Computed values

Crystal & Symmetry & System & Functional & Remark & Result \\
\hline
clean (0001) surface of β-Si$_3$N$_4$ & - & surface Si atom (bonded to 3 N, and to N of the adsorbate; 0.2 Å below the adsorbate-free surface's top heavy atom; one of 2 alike) beside reacted SiH2(NHtBu)2 (split into C8H19N2Si (on N and Si), H (on Si) and 2 × H (on N)), θ = 0.67 nm⁻² & r2SCAN on r2SCAN+rVV10 geometries & the surface is metastable, as it has a lower form; other products may be lower & Si Bader charge (ground state) 3.06 e; Bader charge on core-ionised Si, counting the hole's positive charge 2.96 e; initial-state ΔBE(Si 2p3/2) range across like atoms (max − min) 0.27 eV \\
β-Ga2O3 & C2/m & Co on Ga's site, charge 0, on the Ga site with 6 O at 1.94 to 2.07 Å, atom: Ga with 4 O at 1.84 to 1.88 Å, 3.4 Å from the defect & r2SCAN ΔSCF & such values missed their lab check, which had only other elements; the ground state's spin is unsure & gallium 2p core-electron binding energy minus its value at the same site in the defect-free lattice 0.02 eV; Ga 2p core-level shift with respect to the site-averaged pristine bulk value 0.06 eV; initial-state Ga 2p binding-energy shift with respect to the corresponding site in the pristine crystal 0.05 eV; screening contribution to the Ga 2p binding-energy shift with respect to the corresponding site in the pristine crystal -0.03 eV \\
Si(110) covered with hydrogen except at the reacting site & - & band of the Ge-Si stretch of SiH3 bonded to Ge (one mode per cell) at the reacting site after the step SiH4(g) → SiH3* + H* (at two bonded surface atoms (bare Ge and bare Ge)), cell area 1.3 nm² & PBEsol & the product may have lower forms & average length of the stretching bonds 2.386 Å \\
reaction AlH2(EtCp)* → AlH(EtCp)* + H* on Al/Co-terminated CoAl(110) & - & - & harmonic transition-state theory on optB88-vdW//rev-vdW-DF2 & the same calculation in rev-vdW-DF2 missed its lab check on barriers; an adsorbate's ring lies on the surface, and has nearly left its metal & decadic logarithm of the forward rate coefficient in s⁻¹ at 200 °C 12.7; decadic logarithm of the forward rate coefficient in s⁻¹ at 300 °C 12.8; decadic logarithm of the forward rate coefficient in s⁻¹ at 400 °C 12.8; log10 of the reverse reaction rate per site in s⁻¹ at unit coverages and 300 °C 13.0 \\
three-step thermal ALD of iridium on the Ir(111) surface with an Ir(hfacac)(CO)$_2$–O$_3$–H$_2$ pulse sequence & - & doses: 10 Pa for 2 s then 100 Pa for 10 s then 100 Pa for 10 s, with 5 s purges, hfac: hexafluoroacetylacetonate & a mean-field microkinetic model on optB88-vdW//rev-vdW-DF2 (worse than guessing on published processes) & this model missed its lab check; the model has no sink for the precursor's carbon, so any that stays limits growth; no sign that the precursor is stable; near this end, the outcome rests on a by-product's vapour pressure, which is very unsure & upper edge of the ALD window within the scanned range of 50 to 400 °C 400 °C \\
amorphous In-Ga-Zn oxide (In:Ga:Zn = 1:3:6) & - & Zn atom (bonded to 4 O; 3.08 Å from the defect) at an O vacancy (charge 0; the missing O was bonded to 2 Ga and 1 Zn; nearest metals Ga at 1.0 Å, Ga at 2.0 Å, Zn at 2.4 Å, Zn at 3.1 Å and Zn at 3.6 Å) & r2SCAN & such values missed their lab check; a learned potential made the glass & nuclear quadrupole coupling constant C_Q of ⁶⁷Zn -20.3 MHz; asymmetry parameter η of the electric field gradient tensor 0.78 \\
orthorhombic-phase (100) Hf$_{0.5}$Zr$_{0.5}$O$_2$ on top of a-SiO$_2$ & - & Zr atom (bonded to 7 O at 1.99 to 2.71 Å; 6.9 Å from the defect's centre; 1.3 Å into the orthorhombic Hf0.5Zr0.5O2 from the interface) at interstitial H (charge +1; 1.0 Å into the amorphous SiO2 from the interface) in a stack & PBEsol ΔSCF on HSE06 geometries & atoms' shifts narrowly missed their lab check; one small model of the interface; the alloy is an ordered stand-in & Zr 3d binding energy shift with respect to the same atom without the defect 0.12 eV; contribution of initial-state effects to the zirconium 3d XPS shift compared with the same atom without the defect 0.12 eV; final-state (screening) contribution to the Zr 3d binding energy shift relative to the same atom in the defect-free structure 0.00 eV \\
Si$_2$Cl$_6$* dissociation to 2 SiCl$_3$* on TaSi$_2$(10$\bar{1}$2) (Si-terminated) with a preadsorbed N(CH$_3$)$_2$ coverage of 2.6 nm⁻² & - & surface cell area 1.53 nm² & harmonic transition-state theory on r2SCAN+rVV10//rev-vdW-DF2 & the same calculation in rev-vdW-DF2 missed its lab check on clean surfaces' barriers; a lower path, on which other bonds change too, may exist; only an estimate, as no saddle converged; may be too fast, as any rise to the separated fragments isn't counted & decadic logarithm of the forward rate coefficient in s⁻¹ at 200 °C -4.4; decadic logarithm of the forward rate coefficient in s⁻¹ at 300 °C -1.3; decadic logarithm of the forward rate coefficient in s⁻¹ at 400 °C 0.8; log10(s$_r$) at 300 °C, with s$_r$ the reactive sticking coefficient without blocking by the layer -12.6 \\
o-HfO$_2$ & Pca2$_1$ & H at an interstitial site paired with a F-on-O substitution, charge -1, spin 1/2, on the O site with 3 Hf at a mean 2.10 Å, about C1 symmetry, nucleus: Hf with 7 O at 2.03 to 2.26 Å, 5.88 Å from the atom with the most spin & PBEsol on HSE06 geometries & hardly checked against measurements for such a metal; this charge is never the stable one; the electron may be partly the host's own; the orbital term is left out, and may be large; the isotropic part lacks core polarization & isotropic hyperfine coupling constant of ¹⁷⁷Hf 27.9 MHz; ¹⁷⁷Hf anisotropic hyperfine parameter b (A∥ = a + 2b) 0.49 MHz \\
α-cristobalite SiO$_2$(101) with 4.9 NH$_2$ per nm² & - & etch step (*O)3Si(NH2) + HCl(g) → (*O)2SiCl(NH2) + *OH (HCl breaking the Si-O back bond), 1.63 nm² surface cell & transition-state theory on HSE06-D3(BJ)//r2SCAN+rVV10 with a CCSD(T) cluster correction & r2SCAN+rVV10 missed its lab check on barriers; a higher saddle may lie on the way; the surface is metastable, as it has a lower form & log10 of the rate of passage through the TS in s⁻¹ per free site from the gas-phase reactant at 1 Torr and 25 °C -21.4; log10 of the rate of passage through the TS in s⁻¹ per free site from the gas-phase reactant at 1 Torr and 250 °C -11.4; log10 of the rate of passage through the TS in s⁻¹ per free site from the gas-phase reactant at 1 Torr and 600 °C -6.0 \\
HI dissociation (HI* → H* + I*) on Al/Ir-terminated IrAl(110) carrying 4.9 preadsorbed I per square nanometre & - & surface cell area 1.02 nm² & optB88-vdW//rev-vdW-DF2 & not checked against measurements & energy change of the surface reaction, each species adsorbed on its own -1.04 eV \\
(Mg, Mo) co-doped layered hexagonal GaN with 25% Mg and 8.33% Mo on the cation sites, layers held flat & - & zero external stress, random alloy modelled by one Ga$_{32}$Mg$_{12}$Mo$_4$N$_{48}$ SQS & r2SCAN+rVV10 & an electronic state is unsure & ECN(N) 3.8; mean bond distance of N to its bonded neighbours 1.982 Å \\
GaSb & F$\bar{4}$3m & Si_Ga substitutional defect at a 30° Shockley partial with Ga core, Burgers vector 1/6⟨112⟩, line along ⟨110⟩, glide plane (111), core structure: glide set, with its core atoms paired along the line, one defect per 17.3 Å of line & r2SCAN & this method missed its lab check in Si; includes the potential of a charged line, which depends on the cell & defect–dislocation interaction energy, attraction counted as positive, Fermi energy 0.09 eV above the valence band edge 0.52 eV; defect–dislocation interaction energy, attraction counted as positive, Fermi energy 0.36 eV above the valence band edge 0.52 eV \\
bare amorphous Al$_2$O$_3$ substrate & - & surface O atom (bonded to 2 Al; 3.7 Å below the adsorbate-free surface's top heavy atom) beside reacted EtOH (split into C2H5O (on Al) and H (on O)), θ = 0.90 nm⁻² & r2SCAN ΔSCF on r2SCAN+rVV10 geometries & one small patch, and a learned potential made the glass; other products may be lower & O 1s binding energy (referenced to the vacuum level of the adsorbate-free surface, calibrated to one measured line) 535.53 eV; O 1s chemical shift referenced to the substrate's own O 1s line -1.34 eV; initial-state part of BE(O 1s) − BE(substrate O 1s) -1.28 eV; final-state (screening) contribution to the O 1s binding energy shift from the substrate line -0.06 eV \\
Si dangling bond (backed by three Si) with added S near the interface of SiO2 on Si0.75Ge0.25(001) strained to Si & - & z = 0.8 Å into Si$_{0.75}$Ge$_{0.25}$, with z = 0 at interface 2 & r2SCAN & one site in one model; the site was built around H, so may be tight; a lower structure may be missing; the passivant also bonds to other atoms; the defect moves or rebonds away from this site; a nearby site is lower; not checked against measurements & binding energy E$_b$ referenced to an isolated S atom, positive for a bound state, with the defect charge unchanged at 0 2.98 eV \\
monoclinic ZrO$_2$ & P2$_1$/c & C at an interstitial site, total magnetization (μB): 1 for q = +1, 0 for q = 0 & HSE06 & one charge is never the lowest (negative U); the host also self-traps holes; such energies were too low in their lab check & vertical PL energy, valence band hole captured by the defect at q = 0 2.25 eV; vertical excitation energy from the VBM to the defect level, initial charge state +1 4.97 eV \\
amorphous ternary oxide containing gallium and zinc in a mole ratio of 5 to 1 & - & Ga atom (bonded to 5 O at 1.87 to 2.18 Å), undefected host, quenched structure no. 4 & r2SCAN with semicore states & such values missed their lab check; a learned potential made the glass & C_Q(⁷¹Ga) 24.7 MHz \\
the aqueous conversion of [CeF3(OH)(H2O)3] (capped trigonal prismatic, singlet) to [CeF3(OH)(H2O)2] (octahedral, singlet) & - & balanced by liquid water & ωB97M-V/SMD//B3LYP-D4 with 12 explicit outer waters and a learned potential's vibrations & not checked against measurements; unsure by about 10 kJ/mol & standard-state Gibbs free energy change (25 °C) 35.0 kJ/mol \\
WS$_2$ & P6$_3$/mmc & 2H phase, stretched in the [10$\bar{1}$0] direction, transverse and shear stresses relaxed & rev-vdW-DF2 & - & true stress in tension at 1% strain 2.22 GPa; true stress in tension at 2.5% strain 5.32 GPa; true stress in tension at 5% strain 9.92 GPa; true stress in tension at 7.5% strain 13.8 GPa; true stress in tension at 10% strain 17.2 GPa; true stress in tension at 12.5% strain 20.0 GPa \\
H$_2$ dissociation (H$_2$* → 2 H*) on Mo(110) with 2.3 preadsorbed acac ligands per nm² & - & 1.75 nm² cell, acac: acetylacetonate & RPBE//rev-vdW-DF2 & not checked against measurements; the layer has a lower arrangement that the search missed & energy change of the surface reaction, each species adsorbed on its own -0.75 eV \\
zincblende GaAs & - & Be-on-Ga substitution paired with an As-on-Ga antisite defect, charge state 0, Cs symmetry & HSE06 at r2SCAN's lattice & - & ⟨d(Be–As)⟩ (defect Be, 4 neighbors, 64-site cell, 1 k-point) 2.276 Å \\
Si substituting for Ti at the Σ3 (112)[1-10] symmetric tilt grain boundary in rock-salt TiN & - & one solute atom per 0.88 nm² & r2SCAN & not checked against measurements & effect of solute on work of separation, per solute atom, Rice-Wang (positive = cohesion-enhancing, negative = embrittling), ground-state solute site on either fracture surface -1.17 eV; ΔW$_{sep}$ (solute at its lowest-energy fracture-surface site) -0.21 J m⁻²; FS segregation energy of the solute from a substitutional site in bulk TiN, minimum-energy site on either fracture surface (negative = bound) -2.20 eV \\
tetragonal SrTiO$_3$(001) surface with SrO termination, bare to begin with, plus 0.8 adsorbed HCl per nm² & - & 1.21 nm² surface cell & r2SCAN+rVV10 & from a provisional projection & avg. ICOHP (Sr–O back bonds, intact), before modification, surface Sr binding 1 added Cl -0.63 eV; mean ICOHP of the intact Sr–O back bonds after modification, for surface Sr bonded to 1 added Cl -0.58 eV \\
added Y atom in a-W$_{36}$Si$_{14}$N$_{50}$ & - & initial guess: largest voids, structure relaxed, mean across sites & r2SCAN & a learned potential made the glass & Q$_B$(Y) at the TS of the lowest-E$_a$ hop 1.98 e; volume enclosed by the zero-flux surfaces around Y at the lowest-barrier hop's saddle point 14.0 Å3; magnetic moment of Y at the saddle point of the lowest-barrier hop 0 Bohr magnetons; d$_{min}$(Y–X), X = any atom, at the lowest-energy-barrier saddle point 2.18 Å \\
diamond (C) & - & Mo at a substitutional site, charge state +1, total spin 1/2, approximate point group C2v & HSE06 & - & total carbon spin population 0.24 electrons; total molybdenum spin population 0.76 electrons \\
reaction Rh(EtCp)(cod)* → Rh(EtCp)* + cod* on Rh(211) precovered with 1.1 (EtCp) per nm² & - & 1.78 nm² cell, cod: 1,5-cyclooctadiene & rev-vdW-DF2 & DFT didn't follow the whole path & Rh-C bond length in the transition state (breaking bond) 2.21 Å; TS imaginary mode frequency with a frozen slab (absolute value) 47 cm⁻¹; net Bader charge of the adsorbate at the transition state -0.35 e; zero-point energy correction to the forward activation energy -0.10 eV \\
periclase (MgO) & - & Ni-on-Mg substitution, total magnetization (μB): 0 for q = +2, 1 for q = +1 & HSE06 & such values missed their lab check & Franck–Condon energy E$_{FC}$ in final charge state +2, from the ground-state geometry of initial charge state +1 1.31 eV; Huang–Rhys factor in charge state +2, starting from the geometry of charge state +1 19; effective phonon energy ħΩ in charge state +2, along the +2/+1 configuration coordinate 62 meV; Franck–Condon energy E$_{FC}$ in final charge state +1, from the ground-state geometry of initial charge state +2 1.43 eV; Huang–Rhys factor in charge state +1, starting from the geometry of charge state +2 22; effective phonon energy ħΩ in charge state +1, along the +2/+1 configuration coordinate 60 meV \\
MFM capacitor at V = 0 (film: Pca21 HfO$_2$ (001), both electrodes: TiN (111) with Ti termination) & - & 8 cation planes thick, rock-salt TiN strained to fit the film, abrupt single-domain model, polarization counted from cubic fluorite, with 1/2 O added for each outermost cation at its top interface & RPBE on r2SCAN+rVV10 geometries & not checked against measurements; such voltages were far off in lab checks, mostly with the wrong sign & built-in voltage V$_{bi}$ (top minus bottom electron barrier, D = 0) -0.24 V \\
amorphous ternary oxide containing gallium and zinc in a mole ratio of 1 to 2 & - & O atom (neighbours Zn at 1.88 Å (which has 4 O), Zn at 1.89 Å (3 O), Zn at 1.91 Å (4 O); 3.21 Å from the defect) at an O vacancy (charge 0; the missing O was bonded to 1 Ga and 3 Zn; nearest metals Zn at 1.6 Å, Zn at 1.7 Å, Ga at 1.8 Å, Zn at 2.3 Å and Zn at 3.5 Å), broadening width 1 eV, energies corrected to reproduce the experimental peak in ZnO & r2SCAN with half a core hole & such values missed their lab check; a learned potential made the glass & leading-edge position of the O K-edge XAS at σ$_{abs}$ = 0.25 Mb 531.60 eV; center of mass of the O K-edge XAS spectrum between 528 and 548 eV 538.95 eV; O K-edge XAS peak position (1st of 4 peaks) 533.4 eV; E$_{peak}$ (O K-edge XAS, 2nd of 4 peaks) 534.9 eV; energy of the 3rd of 4 absorption maxima at the oxygen K edge 536.2 eV; O K-edge NEXAFS peak position (4th of 4) 542.3 eV \\
(001) SnF$_4$ surface & - & reaction Sn* + 4 F* + 4 HNMe2(g) → Sn vacancy + Sn(NMe2)4(g) + 4 HF(g) at a top Sn atom (originally bonded to 6 F), 1.65 nm² surface cell & RPBE//r2SCAN+rVV10 & r2SCAN+rVV10 missed its lab check on which materials etch & net reaction energy per atom removed 4.42 eV \\
3C-SiC & F-43m & B on Si's site next to a vacancy of Si, 3C polytype, charge -1, spin 1, about Cs symmetry, nucleus: C with 3 Si at 1.84 Å, with the most spin & HSE06 & the ground state is unsure; may be spin-contaminated & A(¹³C) principal value (smallest in magnitude) 26.8 MHz; middle principal component of the carbon-13 HFC tensor (ordered by magnitude) 27.4 MHz; principal ¹³C hyperfine coupling constant of largest magnitude 116 MHz; core-polarization contribution to the ¹³C isotropic hyperfine coupling constant -34.0 MHz \\
reaction Ti(CH3CH(CH3)O)4(g) + 3 Al(CH3)3(g) → Al3Ti(s) + 4 CH3CHCH2(g) + 5/3 CH3CCH(g) + 4 CO(g) + 73/6 H2(g) & - & - & optB88-vdW//rev-vdW-DF2 & this method missed its lab check, putting depositions too far uphill & electronic energy of reaction 18.80 eV; reaction free energy at 200 °C with each gas at 1 bar 5.36 eV; reaction free energy at 300 °C with each gas at 1 bar 3.12 eV; reaction free energy at 400 °C with each gas at 1 bar 0.86 eV \\